We ran r2SCAN+rVV10 on CsSc11Se8Te8 in No. 166 and found that its theoretical density is 4.44 g/cm³, its decomposition energy (negative if stable) is 71 meV atom⁻¹, its cohesive energy (E_coh) is 4.83 eV atom⁻¹ and its DOS(E_F) is 0.22 per eV per atom. We ran r²SCAN on the Ba2O3Sr (100) surface in No. 62 and found that its ionisation energy I at the semilocal level is 3.47 eV and its χ (semilocal DFT) is 0.79 eV. When LiS4Ta2 in No. 164 (non-spin-polarized) is calculated with r2SCAN+rVV10, the theoretical density is 6.87 g/cm³, the cohesive energy (E_coh) is 5.74 eV atom⁻¹ and the DOS(E_F) is 0.335 per eV per atom. We ran r2SCAN+U+rVV10 on FeGaO3 in R-3 and found that its theoretical density is 5.83 g/cm³ and its decomposition energy (negative if stable) is 32 meV atom⁻¹. Experiment gives FeGaO3 (phase not stated) a density of 5.53 g/cm³ (Ga(2-x)Fe(x)O3 with x about 1, orthorhombic). We ran r²SCAN on RhBe2Al in Fm-3m and found that its calculated E_g is 0.00 eV. We ran HSE06 on Cu3In3Al2As2Se6 in I-43m and found that its calculated minimum direct energy gap is 1.38 eV. When InO4P in No. 62 is calculated with HSE06, the total magnetic moment per atom is 0.00 Bohr magnetons per atom. We ran r2SCAN+rVV10 on Bi6Ge4NiTe18Tl in No. 164 (non-spin-polarized) and found that its formation energy is -0.14 eV atom⁻¹. When the (010) surface of Pb2HfO6 in Pbcn (against: Si) is calculated with r2SCAN+rVV10, the ionisation energy I at the semilocal level is 7.52 eV and the χ (semilocal DFT) is 6.29 eV. We ran GGA-PBEsol on fergusonite LaNbO4 and found that its total magnetic moment per atom is 0.00 Bohr magnetons per atom. When CsCuS4W in No. 82 is calculated with HSE06+D3, the calculated minimum direct energy gap is 2.95 eV, the calculated fundamental gap including spin–orbit effects is 2.63 eV, the theoretical density is 4.80 g/cm³ and the decomposition energy (negative if stable) is 34 meV atom⁻¹. We ran r2SCAN+rVV10 on Cu3SbTe4 in I-42m and found that its theoretical density is 6.23 g/cm³, its decomposition energy (negative if stable) is 28 meV atom⁻¹, its cohesive energy (E_coh) is 3.21 eV atom⁻¹ and its DOS(E_F) is 0.25 per eV per atom. When a single arsenic impurity atom in Mn5Si16V3 in No. 11 is calculated with r²SCAN, the solution energy of As is 0.95 eV, the As solution enthalpy at saturation is 1.20 eV, the As solute misfit volume ΔV is 4.5 Å³ and the solution enthalpy difference (at saturation minus from the element) is 0.25 eV. When AsCd3Cl3 in No. 62 is calculated with r2SCAN+rVV10, the calculated E_g is 1.94 eV. We ran GGA-PBEsol on Si4N5 in C2/m and found that its theoretical density is 2.92 g/cm³ and its decomposition energy (negative if stable) is 80 meV atom⁻¹. We ran r²SCAN on the (011) surface of TaPd3 in Pmmn and found that its electron work function is 4.69 eV.